GGA-PBEsol run on GaCl3 (R-3c) finished: lowest optical phonon at the zone centre (negative if imaginary) = 70.03 cm⁻¹